Simulation summary

Pb4C3Ge (No. 215) by SevenNet-0 (machine-learned potential) -> minimum optical phonon frequency ω_min at the Γ point (imaginary modes negative) 39.27 cm⁻¹
Mg2ZnO3 (P-3m1), -0.8% uniaxial strain along [0001] by r2SCAN+D4 -> total (electronic + ionic) dielectric constant 13.0
LiAsCr4O8 (No. 44) by HSE -> theoretical minimum direct band gap 3.026 eV, maximum spin magnetic moment on a single atom 2.859 μB
Li2Au2Sn2Sb3As (No. 42) by GGA-PBE -> average DOS within approximately ±0.2 eV of the Fermi level 0.195 states/eV per atom